{"formula": "sapphire (Al2O3)", "case": "nearest-neighbor C_Al–Cl_O pair, charge-state-specific ground-state geometry", "xc": "HSE06", "remark": "not checked against measurements", "minimum principal component of the elastic dipole tensor for q = 0 (positive = expansive) [eV]": 14.5, "intermediate principal elastic dipole component, charge 0 (sign convention: positive = expansive) [eV]": 17.8, "largest eigenvalue of the defect force-dipole tensor at charge 0 (positive when the defect expands the lattice) [eV]": 25.4}
{"formula": "monoclinic HfO2", "sg": "P21/c", "case": "Nb on Hf's site next to S on O's site, in its lowest form at each charge", "xc": "r2SCAN", "remark": "the supercell may bias an open shell's anisotropy; not checked against measurements", "minimum principal component of the elastic dipole tensor for q = 0 (positive = expansive) [eV]": -3.3, "intermediate principal elastic dipole component, charge 0 (sign convention: positive = expansive) [eV]": 5.0, "largest eigenvalue of the defect force-dipole tensor at charge 0 (positive when the defect expands the lattice) [eV]": 19.4}
{"formula": "ordered Hf0.5Zr0.5O2", "sg": "Pc, #7", "case": "nearest-neighbor Mg_Hf–Y_Zr pair, ordered alloy, lowest-energy configuration for each charge state", "xc": "HSE06", "remark": "not checked against measurements", "minimum principal component of the elastic dipole tensor, charge state -1, Fermi level at the valence band maximum (positive for expansion) [eV]": 2.4, "intermediate principal component of the defect elastic dipole in charge state -1, Fermi energy at the valence-band maximum, positive for a defect that expands the host [eV]": 10.2, "largest elastic dipole eigenvalue at charge -1, Fermi energy at the valence-band maximum (positive if the lattice expands) [eV]": 19.0}
{"formula": "ZnO", "case": "nearest-neighbor Ag_Zn–Si_Zn pair, charge-state-specific ground-state geometry", "xc": "DD-r2SCAN", "remark": "not checked against measurements", "minimum principal component of the elastic dipole tensor, charge state +2, Fermi level at the valence band maximum (positive for expansion) [eV]": 1.5, "intermediate principal component of the defect elastic dipole in charge state +2, Fermi energy at the valence-band maximum, positive for a defect that expands the host [eV]": 7.3, "largest elastic dipole eigenvalue at charge +2, Fermi energy at the valence-band maximum (positive if the lattice expands) [eV]": 10.9}